DFT results

With DFT-PBE, we obtain for a sheet of InSb3Te6 (remark: doubtful) a conduction band minimum below the vacuum level of 4.48 eV.
Calculations on ordered Mo0.5W0.5GeSi (I4_1md, no. 109) with DFT-PBEsol yield a volume per atom of 14.1 A^3/atom.
With HSE06@PBE, we obtain for the (11-20) facet of As2CdO6 (P-31m, no. 162) (film thickness 9.8 Å) a VBM depth below vacuum of 8.90 eV.
With DFT-PBE, we obtain for the (11-20) surface of ZrNbSi2 (R-3m) (5.6 Å film) a WF of 4.21 eV.